DFT results

r²SCAN gives CdTi(BO₃)₂ [R3̄] a theoretical Kane energy at the minimum direct band gap of 0.19 eV.